Computed values

compound, space group, system, functional, remark, result, expt.
AsBiLaLu, R3m, -, LDA, -, density of states within about 0.2 eV of the Fermi energy 0.176 states/eV per atom; average electron speed at the Fermi level 5.497 10⁵ m/s, -
KPrS2, R-3m, -, HSE06, -, density of states within about 0.2 eV of the Fermi energy 0.652 states/eV per atom; electron spin polarization in an energy window around EF 100 %; maximum spin magnetic moment on a single atom 2.043 Bohr magnetons, -
Mn3Si, Pm-3n, on the lattice of Mo3Si, r²SCAN, -, density of states within about 0.2 eV of the Fermi energy 0.657 states/eV per atom; electron spin polarization in an energy window around EF -50.00 %; maximum spin magnetic moment on a single atom 3.673 Bohr magnetons, "unstrained Mn3Si (D0_3, Fm-3m): ordered moment 0.19 μB (for Mn, 4.2 K, B/D sites)"
CoNb2Ru7, P3m1, -, HSEsol, -, density of states within about 0.2 eV of the Fermi energy 0.619 states/eV per atom; electron spin polarization in an energy window around EF -2.13 %; maximum spin magnetic moment on a single atom 2.146 Bohr magnetons, -
Ni2AgAl5, Imm2, -, r²SCAN, -, density of states within about 0.2 eV of the Fermi energy 0.393 states/eV per atom, -
CdPb3Se4, P4/mmm, -3% [110] uniaxial strain, MS-B86bl, -, density of states within about 0.2 eV of the Fermi energy 0.023 states/eV per atom, -
MoIr3, P63/mmc, -, OFR2, doubtful, density of states within about 0.2 eV of the Fermi energy 0.663 states/eV per atom, -
Ni3PdSc4, R-3m, biaxially strained by -3% in the (0001) plane, SOGGA, -, density of states within about 0.2 eV of the Fermi energy 0.660 states/eV per atom; energy relative to the unstrained structure 19.22 meV atom⁻¹; mean in-plane stress σ∥ (positive = tensile) -6.507 GPa, -
Ni3Ga, I4/mmm, -, LDA, -, density of states within about 0.2 eV of the Fermi energy 1.258 states/eV per atom; average electron speed at the Fermi level 1.904 10⁵ m/s, -
Si6V2W, C222, +2% [001] uniaxial strain, HSE06, -, density of states within about 0.2 eV of the Fermi energy 0.290 states/eV per atom; energy relative to the unstrained structure 7.273 meV atom⁻¹; axial stress under uniaxial loading (tensile positive) 8.575 GPa, -
MnB4, Pnnm, +1.5% uniaxial strain along [001], PBEsol, -, density of states within about 0.2 eV of the Fermi energy 0.173 states/eV per atom; electron spin polarization in an energy window around EF -25.70 %; maximum spin magnetic moment on a single atom 0.570 Bohr magnetons; energy relative to the unstrained structure 2.212 meV atom⁻¹; axial stress under uniaxial loading (tensile positive) 6.882 GPa, -
LuMgNi2P2, P-3m1, lattice parameters set to MgLaNi2P2 values, HSE12s, -, density of states within about 0.2 eV of the Fermi energy 0.442 states/eV per atom, -
GaInNb2Pd4, Pmmm, -, GAM, -, density of states within about 0.2 eV of the Fermi energy 0.726 states/eV per atom, -
Co5Si3U, P4/mmm, -, r²SCAN, -, density of states within about 0.2 eV of the Fermi energy 0.645 states/eV per atom; electron spin polarization in an energy window around EF 47.85 %; maximum spin magnetic moment on a single atom 1.889 Bohr magnetons, -
AlMoO2, R-3m, -, HSE06, -, density of states within about 0.2 eV of the Fermi energy 0.184 states/eV per atom; average electron speed at the Fermi level 8.699 10⁵ m/s, -
Ag4Ba2CuGe3, P-4m2, biaxially strained by +0.5% in the (001) plane, optB86b-vdW, doubtful, density of states within about 0.2 eV of the Fermi energy 0.436 states/eV per atom, -
BiTe, P63/mmc, -, PBEsol, doubtful, density of states within about 0.2 eV of the Fermi energy 0.540 states/eV per atom, -
Mo2N, I41/amd, -, LDA (VWN), -, density of states within about 0.2 eV of the Fermi energy 0.711 states/eV per atom, -
WPd2Pt, I4/mmm, "+4.5% biaxial strain in the (001) plane, other dimensions held", PBEsol, -, density of states within about 0.2 eV of the Fermi energy 0.735 states/eV per atom; average electron speed at the Fermi level 3.864 10⁵ m/s; energy relative to the unstrained structure 103.0 meV atom⁻¹; mean in-plane stress σ∥ (positive = tensile) 22.09 GPa, -
CuCoAl2, P4/mmm, -, LDA+SOC, -, density of states within about 0.2 eV of the Fermi energy 0.519 states/eV per atom, -
AuGa2Zn, Cmcm, -, r2SCAN+SOC, -, density of states within about 0.2 eV of the Fermi energy 0.258 states/eV per atom, -
MgNb2B6, P6/mmm, -, HSE03, -, density of states within about 0.2 eV of the Fermi energy 0.136 states/eV per atom, -
Co3Si4W, R3, -, LAK, -, density of states within about 0.2 eV of the Fermi energy 0.700 states/eV per atom, -
IrMgSc2, P4/mmm, biaxially strained by +1% in the (110) plane, LDA, -, density of states within about 0.2 eV of the Fermi energy 0.623 states/eV per atom; average electron speed at the Fermi level 3.950 10⁵ m/s; energy relative to the unstrained structure 1.220 meV atom⁻¹; mean in-plane stress σ∥ (positive = tensile) 1.104 GPa, -
CuGePSe, R3m, "+1.5% equibiaxial strain in (10-10), other strain components zero", r2SCAN-L, -, density of states within about 0.2 eV of the Fermi energy 0.164 states/eV per atom; average electron speed at the Fermi level 3.632 10⁵ m/s, -
V2Ir3Zn, P4/mmm, at 1.5 GPa, rSCAN, -, density of states within about 0.2 eV of the Fermi energy 0.861 states/eV per atom, -
omega-phase Ti, -, [11-20]–[1-100] shear strain: +3.6%, AM05, -, density of states within about 0.2 eV of the Fermi energy 1.011 states/eV per atom; average electron speed at the Fermi level 2.145 10⁵ m/s, -
AgBa2CoN, P4/mmm, -, r²SCAN, -, density of states within about 0.2 eV of the Fermi energy 0.445 states/eV per atom; Hill-averaged shear modulus GH 30.22 GPa; Hill Young's modulus EH 77.72 GPa; C11 101.9 GPa; C12 25.48 GPa; C13 22.99 GPa, -
Co3N, P6322, no spin, PBEsol, -, density of states within about 0.2 eV of the Fermi energy 1.694 states/eV per atom; relative energy (reference: run with ferromagnetic initial moments) 29.83 meV per Co atom, -
In2Te, P63/mmc, -, WC, -, density of states within about 0.2 eV of the Fermi energy 0.276 states/eV per atom, -
Al3Cu2HfNiSc2, Amm2, biaxially strained by +3.6% in the (001) plane, r²SCAN, -, density of states within about 0.2 eV of the Fermi energy 0.632 states/eV per atom; energy relative to the unstrained structure 23.48 meV atom⁻¹; mean in-plane stress σ∥ (positive = tensile) 5.827 GPa, -
BiInTa6, Pm-3, -, WC, -, density of states within about 0.2 eV of the Fermi energy 1.224 states/eV per atom, -